MgCdHgZnTe4 in Pm | WC (remark: doubtful: it includes the strain energy of another functional's geometry) | formation energy: -0.43 eV/atom
hexagonal Al1 Y1 Zn4 in P6/mmm, No. 191 | HSE | formation energy: -0.28 eV/atom